crystal	space group	theory	result
NbS	P-6m2	DFT-r2SCAN	formation energy -1.07 eV per atom
ordered CaTe0.25Se0.75	R-3m	diffusion Monte Carlo on cohesion (with LDA's fixed nodes, against r2SCAN+rVV10)	DMC correction to E_coh -0.20 eV per atom
Ti5Si2O	Immm	DFT-r2SCAN	maximum magnetic moment on an individual atom 0.39 Bohr magnetons; saturation magnetisation μ_0M_s 0.00 T; abs((N_↑ − N_↓)/(N_↑ + N_↓)) at E_F 0.00 %; energy change from FM to the most stable non-FM ordering -6 meV per magnetic atom
CoMnSe3	P-3	r2SCAN+rVV10	formation energy -0.54 eV per atom